First-principles data

MgZnTe2 [R3m] / SevenNet-0 (machine-learned potential) / formation energy: -0.69 eV per atom
orthorhombic WMoSe3Te [#26], freestanding sheet, 1 layer thick / PBE+D3(BJ) / formation energy: -0.38 eV per atom
orthorhombic MgCdZn6O8 (magnesium cadmium zinc oxide) [#44] / MACE-MPA-0 (machine-learned potential) / formation energy: -1.63 eV per atom
triclinic CdMg3Zn2O6 (cadmium magnesium zinc oxide) [#1] / MACE-MPA-0 (machine-learned potential) / formation energy: -2.09 eV per atom
Mg3SSe2 [P3m1] / DFT-PBEsol / formation energy: -1.28 eV per atom
orthorhombic TiWGe2Si2 [#22] / DFT-PBE (remark: doubtful: it includes the strain energy of another functional's geometry) / formation energy: -0.23 eV per atom
trigonal Ta2Te2SeS [#156] / PET-OMat-S (machine-learned potential) (remark: doubtful: it includes the strain energy of another functional's geometry) / formation energy: -0.58 eV per atom
rhombohedral ordered AlAs0.25Sb0.75 [#160] / SCAN (remark: doubtful: it includes the strain energy of another functional's geometry) / formation energy: -0.27 eV per atom